Computed values

[NbCl5(H2O)] in water, octahedral coordination, spin singlet
functional: ωB97M-V/SMD//B3LYP-D4 with no outer waters
smallest WBI between Nb and a bonded Cl atom: 0.88
Nb–Cl Wiberg bond index (highest value): 1.07
WBI for the Nb–O_water bond: 0.33

aqueous [NbOCl2(OH)2(H2O)]⁻, distorted octahedral, singlet
functional: ωB97M-V/SMD//B3LYP-D4 with no outer waters
smallest WBI between Nb and a bonded Cl atom: 0.56
Nb–Cl Wiberg bond index (highest value): 0.57
niobium–oxo Wiberg bond order (WBO): 1.83
Wiberg bond order of the Nb–hydroxide bond: 0.83
WBI for the Nb–O_water bond: 0.15